Simulation summary

Co₄Rh₅Zn (P4/mmm), +2% strain along [100], no Poisson relaxation by DFT-PBEsol → D(E) averaged from about 0.2 eV below to about 0.2 eV above EF 1.521 states/eV per atom, spin polarization near the Fermi level -2.18 %, highest spin magnetic moment among all atomic sites 1.652 Bohr magnetons, uniaxial stress (+ tensile, − compressive) 6.587 GPa
La₂Ag₃Pd (Pmm2) by r2SCAN+rVV10 → D(E) averaged from about 0.2 eV below to about 0.2 eV above EF 0.715 states/eV per atom